Calculated properties

* isolated slab with 6 metal-atom layers built from bulk ferroelectric Pca21 HfO₂ in the (001) orientation, polar axis c, 1×2 cell, with 2 × (OH⁻ added on the positive face and H⁺ added on the negative face), doped with 2 N for O and 1 O vacancy per 52 Å² cell, dopants in the outermost cation layer at the polarization's positive face: one-shot HSE06 on r2SCAN+rVV10 orbitals and geometries (remark: not checked against measurements; includes a lasting rearrangement of the host) solution energy (taking up NH3 and giving off H2O) 2.015 eV per N